Calculated properties

Within r²SCAN+rVV10, Pa2O2SeS2 (R-3m, rhombohedral) is found to have an exfoliation energy of 20.5 meV/Å², an exfoliation energy of 37 meV/atom, a layer ionisation energy of 6.32 eV and a layer electron affinity of 5.35 eV.

Within r²SCAN, the (001) surface of Sr7Ru4O19 (C2/m) (ending in Sr over O) is found to have a tensile surface stress averaged over directions of 0.6 N/m.

LuSeO3F (P21/m, monoclinic) was studied in r²SCAN with HSE06 band edges, where its p type limit above valence band equals 0.71 eV and its n type limit below conduction band equals 2.25 eV.

Within r²SCAN+rVV10, CaBaGeS4(10-1) (P21/m, monoclinic) (outermost layer Ca, subsurface 3 S, from the bulk band edges) is found to have an ionization potential of 4.82 eV.

Within HSE06 on a learned potential's paths, Tl vacancy migration in Hg5TlCl11 (C2/m, monoclinic) (ion charge: 1, path: the easiest) is found to have a migration barrier of 1.56 eV.

Within r²SCAN, a Sb-vacancy complex in Si (remark: at or just beyond a band edge in HSE06) is found to have a transition level above valence band (+2/+1) of -0.16 eV.

La8Ge3Se5(10-11) (R-3m, rhombohedral) (outermost layer half a plane of La, subsurface Ge2Se2 and, on the other side, outermost layer half a plane of La, subsurface GeSe3, 4 La and Ge2Se2) was studied in r²SCAN+rVV10, where its mean surface energy equals 1.41 J/m² and its mean tensile surface stress averaged over directions equals -0.1 N/m.

hexagonal InMnO3(11-20) (P63cm, hexagonal) (outermost layer Mn3O5, subsurface O, from the bulk band edges) was studied in HSE, where its electron affinity equals 3.77 eV.

BaFe2P4O14 (P-1, triclinic) was studied in r²SCAN+U, where its energy above hull equals 0.0 meV/atom and its density equals 3.49 g/cm³.

Sb vacancy in SbS2 (C2/m) (in the growth that favours it most) was studied in r²SCAN+rVV10 with HSE06 band edges (remark: further charges may be stable), where its formation energy with Fermi level at valence band top (charge 0) equals 1.75 eV and its formation energy with Fermi level at valence band top (charge -1) equals 1.91 eV.

Rh2BaB2(101) (I4/mmm, tetragonal) (outermost layer half a plane of Ba, subsurface Rh) was studied in r²SCAN, where its outer atoms move out from slab middle (Ba) equals -0.05 Å.

Fe hopping between interstitial positions in GaN (q=+2, unpaired electrons: 4) was studied in HSE, where its migration barrier (within the (0 0 1) plane) equals 1.03 eV.